{"formula": "Ag4GeS8TiZn2", "sg": "C2", "xc": "SevenNet-0 (machine-learned potential)", "E_form [eV atom⁻¹]": -0.53}
{"formula": "PSnTe2Y4", "sg": "Imma", "xc": "DFT (PBEsol)", "E_form [eV atom⁻¹]": -1.29}
{"formula": "Fe7Re4RhSi4", "sg": "P-43m", "xc": "MS-PBEl", "remark": "doubtful: it includes the strain energy of another functional's geometry", "E_form [eV atom⁻¹]": -0.04}
{"formula": "C3Ge2Sn5", "sg": "R3m", "xc": "rSCAN", "remark": "doubtful: it includes the strain energy of another functional's geometry", "E_form [eV atom⁻¹]": 0.60}
{"formula": "LaRhZn", "sg": "P-62m", "xc": "DFT (r2SCAN)", "E_form [eV atom⁻¹]": -0.69}
{"formula": "ScCuO3", "sg": "Pbcm", "xc": "DFT (PBEsol)", "E_form [eV atom⁻¹]": -2.04}
{"formula": "Co7Mn", "sg": "P-6m2", "xc": "hybrid DFT (HSE06)", "remark": "doubtful: it relaxed to a cell whose proportions differ from the given one's by over 8%", "E_form [eV atom⁻¹]": -0.10}
{"formula": "B2Os3Y", "sg": "P6/mmm", "xc": "BEEF-vdW", "E_form [eV atom⁻¹]": -0.33}
{"formula": "Ga4Sb2SnTe", "sg": "Cm", "xc": "PET-MAD-S 1.6 (machine-learned potential)", "E_form [eV atom⁻¹]": -0.16}
{"formula": "Ti4InSiN2", "sg": "P-6m2", "xc": "DFT (PBEsol)", "E_form [eV atom⁻¹]": -1.31}
{"formula": "NbW2MoS8", "sg": "P3m1", "xc": "rVV10", "E_form [eV atom⁻¹]": -0.97}
{"formula": "Mg3BeZn2S6", "sg": "Cm", "xc": "hybrid DFT (HSE06)", "remark": "doubtful: it includes the strain energy of another functional's geometry", "E_form [eV atom⁻¹]": -1.24}